DFT results

Ag$_5$RbTe$_3$ (space group P4/mmm) / r2SCAN+rVV10 / crystallographic density D$_x$: 7.26 g/cm^3 / decomposition energy (negative if stable): 16 meV per atom / crystal binding energy relative to isolated atoms: 3.00 eV per atom / total DOS at the Fermi energy: 0.08 per eV per atom